r2SCAN + T-matrix and Boltzmann transport run on alpha-alumina [No. 167], substitutional zinc impurity at the aluminum site, charge -1, no free-carrier scattering, 1e20 defects/cm³ (remark: this method missed its lab check on dopants that give free carriers; the defect's scattering is probably a little low) finished: average phonon-defect scattering rate at 2 THz due to force-constant changes only = 0.12 ns⁻¹, average phonon-defect scattering rate at 3 THz due to force-constant changes only = 0.63 ns⁻¹, average phonon-defect scattering rate at 4 THz due to force-constant changes only = 2.3 ns⁻¹, average phonon-defect scattering rate at 6 THz due to force-constant changes only = 31 ns⁻¹, average phonon-defect scattering rate at 8 THz due to force-constant changes only = 66 ns⁻¹, average phonon-defect scattering rate at 12 THz due to force-constant changes only = 100 ns⁻¹
LAK on r2SCAN geometries run on amorphous In-Ga-Zn-O (In:Ga:Zn = 4:1:1), H atom (neighbours Zn at 1.73 Å (which has 4 O); nearest O at 2.21 and 2.54 Å) at interstitial H (charge 0; as H on metal; nearest metals Zn at 1.7 Å, In at 2.7 Å, In at 2.7 Å, In at 2.8 Å and In at 3.0 Å) (remark: a learned potential made the glass; this form is never the stable one in HSE06) finished: Fermi contact term of the ¹H hyperfine interaction = 829 MHz, ¹H HFCC (smallest-magnitude principal component) = 828 MHz, A_mid(¹H) (hyperfine principal value of intermediate magnitude) = 829 MHz, ¹H hyperfine interaction along the principal axis of strongest coupling = 829 MHz
LAK on r2SCAN geometries run on a-InGaZnO4 (low density, 5.24 g/cc), O atom (bonded to 2 In and 1 Ga; 2.75 Å from the defect) at interstitial H (charge +1; as a hydroxyl; nearest metals Ga at 2.5 Å, Ga at 2.6 Å, Zn at 2.6 Å, In at 2.7 Å and Ga at 2.9 Å) (remark: such values missed their lab check; a learned potential made the glass) finished: ¹⁷O C_Q = 5.85 MHz
r²SCAN run on amorphous In-Zn oxide (In:Zn = 1:1), O atom (bonded to 4 In; 2.54 Å from the defect) at an O vacancy holding two H (charge +2; as one H on metal and a hydroxyl; the missing O was bonded to 3 In and 1 Zn; nearest metals Zn at 1.9 Å, In at 2.2 Å, In at 2.2 Å, In at 2.7 Å and Zn at 3.3 Å) (remark: not checked against measurements; a learned potential made the glass; the structure isn't a minimum in HSE06; without the cell's charged background, about 0.2 eV higher per unit of positive charge; with the core hole its sign may differ) finished: initial-state O 1s core-level shift (CLS) from the mean O binding energy in the defect-free film = 0.62 eV, initial-state O 1s core-level binding energy shift relative to the same atom in the defect-free structure = 0.28 eV
LAK run on V_O in a TiN(001)/a-Ta2O5/TiN(001) stack, 7.4 Å from the electrode's outer plane at interface 1, in the amorphous Ta2O5, at a site bonded to 2 Ta, 8.6×10¹³ per cm² (remark: one site in one model; the oxide holds a little charge at the Fermi level) finished: charge state q(EF = EF,electrode) = 0.00 e
PBEsol run on hexagonal ruthenium [No. 194], solute Au on the (0001) surface, unreconstructed, with the B step (close-packed, with a triangular microfacet), on the vicinal (01-19) surface with terraces 10.5 Å wide on average, between A and B steps in turn, one Au per 8.1 Å of step (remark: not checked against measurements) finished: step-edge binding energy Eb (most favourable terrace site to most favourable step site, positive for attraction to the step) = 0.18 eV, step energy change Δβ per unit length (Au moved from terrace to step) = -23 meV/Å, log10 of the step-to-terrace site occupancy ratio (most stable site of each, dilute Boltzmann estimate at 25 °C) = 3.1, log10 of the step-to-terrace site occupancy ratio (most stable site of each, dilute Boltzmann estimate at 200 °C) = 2.0, log10 of the step-to-terrace site occupancy ratio (most stable site of each, dilute Boltzmann estimate at 400 °C) = 1.4
ωB97X-D3(BJ) run on gaseous Cu(allyl)2⁺, singlet, cation of: bis(allyl)copper finished: q_Hirshfeld(Cu) = 0.60 e, Hirshfeld charge on each allyl ligand = 0.20 e
harmonic transition-state theory on rev-vdW-DF2 run on cleavage of chlorine from surface-bound CH3Cl, with CH3 and Cl both staying adsorbed, on NbSi2(10-12) terminated by silicon (remark: this method missed its lab check on barriers) finished: base-10 logarithm of the forward reaction rate constant in s⁻¹ at 200 °C = 7.1, base-10 logarithm of the forward reaction rate constant in s⁻¹ at 300 °C = 8.3, base-10 logarithm of the forward reaction rate constant in s⁻¹ at 400 °C = 9.1, 300 °C reverse rate constant per site at unit coverages, log10(k/s⁻¹) = -8.3, base-10 logarithm of the reactive sticking coefficient at 300 °C = -3.8
PBEsol on r2SCAN+rVV10 geometries run on antipolar Pbca HfO2 (001) slab in vacuum (6 cation layers), indexed on a 10.0 × 5.2 × 5.0 Å cell, with 5 H2O taken up on each face per 52 Å² cell (remark: not checked against measurements) finished: energy measured from the monoclinic (P21/c) bulk and a reservoir of free H2O at 0 K = -45.8 meV per cation, E(parent bulk) − E(monoclinic P21/c bulk) = 42.3 meV per cation
r²SCAN run on β-Si3N4 [P63/m], interstitial Si, net spin 1 μB at charge +1 and 0 μB at charge 0 (remark: the spin is unsure) finished: mass-weighted displacement ΔQ between charge states +1 and 0 = 3.32 amu^½ Å, largest shift in atomic position between the relaxed +1 and 0 charge states = 0.45 Å
r2SCAN+rVV10 run on single Ca atom on freestanding h-BN monolayer with a 21.8° tilt grain boundary of pentagon-heptagon (5-7) pairs containing B-B bonds, where it lands from above (remark: this method missed its lab check) finished: height above the mid-plane of the sheet = 2.53 Å
r2SCAN + Landauer transport run on the bcc Mo(110) / one sheet of graphene / hcp Ru(0001) junction, listed from the bottom up, matched at 17:24:18 surface cells, strained by up to 2.6%, each crystal's close-packed rows turned from the last one's by 5° then 29°, taking the sheet's zigzag rows (remark: this method missed its lab check on sharp joins of pure metals; an idealized interface; a layer is distorted or partly rebuilt) finished: resistance–area product (RA) = 2.92 fΩ m², electron reflection coefficient R (mean), bottom Mo side incidence = 76.5 %, average probability that an electron coming from the upper Ru is reflected = 83.6 %, areal Landauer conductance = 0.2744 ×10¹⁵ S/m²
scalar-relativistic MP2 run on isolated neutral Ag–Ag atom pair, lowest electronic state found, spin-unrestricted (remark: unlike r2SCAN's) finished: net unpaired electron count at an internuclear distance of 1.1 Å = 4
optB88-vdW//r2SCAN+rVV10 run on a-SiO2 (4.1 OH/nm²), (diethylamino)trimethylsilane adsorbed, 1.45 nm² cell (remark: not checked against measurements; one patch of a glass that a learned potential made; the slab has a lower form) finished: energy of molecular adsorption, with negative values meaning bound = -1.25 eV
r2SCAN + transition-state theory with r2SCAN vibrations run on Zr2Si [I4/mcm], Si on Zr's site paired with one Zr vacancy (remark: this method missed its lab check on diffusion in compounds; its lowest form is Si vacancy plus 2 × Si on Zr's site; a lower path may exist; uses lower magnetic states in which it wasn't relaxed) finished: log10 of the defect diffusion coefficient along the c axis in cm²/s at 300 °C = -16.5
HSE06 + Boltzmann transport with a constant relaxation time run on rock-salt scandium monoselenide, r2SCAN structure (remark: the same calculation in r2SCAN missed its lab check on Hall coefficients for a constant mean free path; the lattice has imaginary phonons at 295 K in one or more functionals) finished: ordinary RH (295 K, B → 0) = -2.00 ×10⁻¹⁰ m³/C
PBEsol run on Cu_5 on clean Ta-terminated θ-TaN(0001), lowest form found, unreacted with the surface (remark: the same calculation in r2SCAN+rVV10 missed its lab check; a larger cell may hold a lower, longer shape) finished: energy gain per atom on clustering of isolated adatoms (positive if clustering is favorable) = 0.23 eV, single-atom removal energy, referenced to an isolated adatom on the surface = 0.34 eV, energy per metal atom referenced to the bulk phase of the metal = -0.24 eV, Eb/n relative to isolated gas-phase atoms (positive = bound) = 4.31 eV, fragmentation energy into adsorbed clusters of 3 and 2 atoms = 0.51 eV
ωB97M-V//PBE0-D3(BJ) run on gas-phase reaction [IrCl(cod)]2 → 2 IrCl(cod), cod: 1,5-cyclooctadiene (remark: not checked against measurements) finished: heat of dissociation at 298 K = 250.6 kJ/mol, reaction Gibbs free energy at 298 K and 1 bar = 185 kJ/mol, reaction Gibbs free energy at 500 K and 1 bar = 138 kJ/mol, reaction Gibbs free energy at 700 K and 1 bar = 91 kJ/mol
PBEsol on HSE06 geometries run on 4H-SiC [P63mc], Co on Si's site, 4H polytype, charge 0, spin 1/2, on the hexagonal site of Si, about Cs symmetry (remark: may be spin-contaminated) finished: total carbon spin population = 0.23 electrons, total cobalt spin population = 0.65 electrons, total silicon spin population = 0.12 electrons
ωB97M(2)//PBE0-D3(BJ) run on the gas-phase reaction [Ag(OMe)]2 → 2 Ag(OMe) (remark: not checked against measurements) finished: heat of dissociation at 298 K = 182.6 kJ/mol
ωB97M-V//ωB97X-D3(BJ) run on gas-phase dissociation SiCpCl⁻ (rearranged) → SiCp⁻ (rearranged) + Cl (remark: not checked against measurements; a ground state's spin is unsure) finished: energy of dissociation at 0 K = 4.34 eV
r²SCAN run on gallium phosphide, phosphorus antisite on the gallium site, charge +2, Td symmetry (remark: further local modes may be missing) finished: average P–P bond length over 4 bonds to the defect P in a 64-site supercell with one k-point = 2.252 Å, net integrated spin magnetization = 0 Bohr magnetons
ωB97M-V//ωB97X-D3(BJ) run on reaction RuO2F(g) + e⁻ → RuO2⁺(g) + F(g) + 2e⁻ (remark: not checked against measurements) finished: minimum energy thermochemically required for the reaction at 0 K = 13.93 eV
PBE0-D3(BJ)//ωB97X-D3(BJ) run on loss of Cl⁻ from AsOCl2 on gas-phase electron attachment to leave neutral AsOCl (remark: not checked against measurements) finished: minimum energy thermochemically required for the reaction at 0 K = -2.05 eV